First-principles data

formula & space group & theory & bulk modulus [GPa] \\
\hline
Hg4LaCd & P4/mmm & GGA-PBEsol & 57 \\
ScIn$_2$AlN$_4$ & C2/m & PET-OMat-S (machine-learned potential) & 176 \\
PdAu$_2$In & I-4m2 & HSE & 137 \\
In$_5$Ga$_2$As$_3$Sb$_4$ & R3m & PET-MAD-S 1.6 (machine-learned potential) & 48 \\
YAgOTe & R-3m & MACE-MPA-0 (machine-learned potential) & 66 \\
HfTi2Sn & Pmmm & PET-MAD-S 1.6 (machine-learned potential) & 105 \\
CuAu$_2$AsTe$_4$ & I-42m & MACE-MPA-0 (machine-learned potential) & 42 \\
Sc$_2$TiMnAu$_8$ & I4/mmm & PET-OMat-S (machine-learned potential) & 126 \\